DFT results

DFT (PBE) run on ordered MgS0.25Se0.25Te0.5 (P4/mmm) finished: calculated band gap = 0.82 eV
AM05 run on InSbS3, sheet, on the lattice of BiSbS3 finished: calculated band gap = 1.47 eV
GLLB-SC run on CdCl2 (cadmium chloride), sheet finished: calculated band gap = 6.66 eV
DFT (PBEsol) run on Ru4Cu3Al3 (C2/m), biaxially strained by +3% in the (001) plane, cell otherwise fixed finished: calculated band gap = 0.00 eV
DFT (PBE) run on Ge3Si3N8 (P-6), +2.4% biaxial strain in the (11-20) plane finished: calculated band gap = 2.53 eV
HSE06@PBE run on InAlO3 (R32) finished: calculated band gap = 3.90 eV
revPBE run on LuTaO4 (lutetium tantalate) (P-4m2) finished: calculated band gap = 2.05 eV
GW (G0W0@PBE) run on ordered PbTe0.5S0.5 (R-3m), under biaxial strain of +3% in the (0001) plane finished: calculated band gap = 0.74 eV
hybrid DFT (HSE06) run on Cu3NbSe2S2 (Cmm2), under biaxial strain of -1% in the (001) plane finished: calculated band gap = 2.36 eV
HSE06@PBE run on anhydrite (calcium sulfate) (Cmcm), biaxially strained by -2.4% in the (001) plane, cell otherwise fixed finished: calculated band gap = 8.35 eV
DFT-LDA run on YSi2TaO8 (I-4m2) finished: calculated band gap = 3.22 eV
MS2 run on VNbO4 (P-4m2), on the lattice of ScNbO4 finished: calculated band gap = 0.00 eV
HSE06@PBE run on SrAl2Se4 (Cccm) finished: calculated band gap = 3.97 eV
HSE06@PBE run on Hf3S4Se2 (Cm), under biaxial strain of +1% in the (010) plane finished: calculated band gap = 1.49 eV
DFT-LDA run on ZrSnTe (P4/nmm) finished: calculated band gap = 0.00 eV
PBE0@PBE run on cubic strontium zirconate finished: calculated band gap = 5.88 eV
hybrid DFT (HSE06) run on WMo2Si6 (C222), uniaxially strained by -4.5% along [010], zero transverse strain finished: calculated band gap = 0.45 eV
GW (G0W0@PBEsol) run on hexagonal sodium antimonide, under biaxial strain of +2.4% in the (11-20) plane finished: calculated band gap = 0.75 eV [measured: unstrained Na3Sb (α, P63/mmc): band gap 1.1 eV]
hybrid DFT (HSE06) run on Ni3CdGe4Se8 (Pm) finished: calculated band gap = 0.00 eV
optB88-vdW run on ordered Sc0.8In0.2N (I4/m), under biaxial strain of +2% in the (001) plane finished: calculated band gap = 1.01 eV
GW (G0W0@PBE) run on ordered GaTe0.25Se0.75 (P3m1), uniaxially strained by +1% along [0001], zero transverse strain finished: calculated band gap = 1.23 eV
hybrid DFT (HSE06) run on Be2Cr (Fd-3m), at 9 GPa finished: calculated band gap = 0.00 eV
DFT (PBEsol) run on AuTlTe2 (I-4m2), under biaxial strain of -2.25% in the (001) plane finished: calculated band gap = 0.00 eV
hybrid DFT (HSE06) run on CrBr2 (chromium(II) bromide) (P-3m1), at 3 GPa finished: calculated band gap = 0.00 eV
HSE06@PBE run on GaAl2B3N6 (Cm) finished: calculated band gap = 5.61 eV
DFT (PBEsol) run on LaYTa2O8 (P2), -1% biaxial strain in the (010) plane finished: calculated band gap = 3.88 eV
GLLB-SC run on GeTiO4 (P-421m), under biaxial strain of +1.6% in the (001) plane finished: calculated band gap = 3.55 eV
B3LYP run on beta-cesium lead iodide, biaxially strained by -4.5% in the (001) plane, cell otherwise fixed finished: calculated band gap = 2.05 eV
DFT (PBEsol) run on GeIn2Te4, sheet, strained -0.75% along both in-plane axes finished: calculated band gap = 0.00 eV
GW (G0W0@PBE) run on AlBN2 (P3m1), under biaxial strain of -2% in the (0001) plane finished: calculated band gap = 5.01 eV
B3LYP run on MgHgCl4 (P-4m2), at 1 GPa finished: calculated band gap = 3.69 eV
DFT (r2SCAN) run on ScPdSn (F-43m), using the ThPdSn cell parameters finished: calculated band gap = 0.00 eV